First-principles data

Compound, Symmetry, Case, Functional, Result
orthorhombic Cd2MgZnS2Se2, Fmm2, -2.4% [010] uniaxial strain, PBE, longest Se bond length in the first coordination shell 2.653 Å; average lateral strain 0.801 %
CuSe, Cmcm, -, PBEsol, longest Se bond length in the first coordination shell 2.448 Å
monoclinic SeS2, C2, under biaxial strain of -1% in the (010) plane, PBE+D3(BJ), longest Se bond length in the first coordination shell 2.413 Å; lattice strain perpendicular to the (010) planes 1.238 %
orthorhombic Tl2Ga2SeTe3, Fmm2, -, PBEsol, longest Se bond length in the first coordination shell 2.457 Å
monoclinic Sn2Ge2SSe3, Pm, at p = 4 GPa, rev-vdW-DF2, longest Se bond length in the first coordination shell 2.799 Å; volumetric strain -9.158 %
monoclinic Mg2CdZnSe4, Pm, +1% [100] uniaxial strain, PBE, longest Se bond length in the first coordination shell 2.690 Å; average lateral strain -0.288 %
monoclinic SnPbGe2Se4, Pm, under biaxial strain of +2.25% in the (001) plane, rVV10, longest Se bond length in the first coordination shell 3.508 Å; lattice strain perpendicular to the (001) planes -1.253 %
monoclinic ordered In0.75Ga0.25Se, Pm, -1.2% [100] uniaxial strain, PBE+D3(BJ), longest Se bond length in the first coordination shell 2.671 Å; average lateral strain 0.327 %
W4S5Se3, Pm, +2% biaxial strain in the (001) plane, r²SCAN+D3(BJ), longest Se bond length in the first coordination shell 2.545 Å; lattice strain perpendicular to the (001) planes -0.775 %
orthorhombic ordered Mo0.75W0.25Se2, Pmm2, under biaxial strain of -0.75% in the (010) plane, PBE+D3(BJ), longest Se bond length in the first coordination shell 2.528 Å; lattice strain perpendicular to the (010) planes 0.310 %
ZrSnSe4, Cmmm, -, r2SCAN, longest Se bond length in the first coordination shell 2.803 Å
orthorhombic BaNiOSe, Cmcm, -, PBE, longest Se bond length in the first coordination shell 2.351 Å
monoclinic In4ISe2S, Cm, at p = 4 GPa, rev-vdW-DF2, longest Se bond length in the first coordination shell 2.702 Å; volumetric strain -13.26 %
monoclinic Ta3VSe10, Cm, under biaxial strain of +1% in the (001) plane, PBEsol, longest Se bond length in the first coordination shell 2.585 Å; lattice strain perpendicular to the (001) planes -1.074 %
monoclinic HfSnS2Se2, Pm, at p = 2 GPa, PBE+D3(BJ), longest Se bond length in the first coordination shell 2.705 Å; volumetric strain -5.288 %
α-Bi2SeO5, Aem2, +1.5% [001] uniaxial strain, PBE+D3(BJ), longest Se bond length in the first coordination shell 1.755 Å; average lateral strain -0.451 %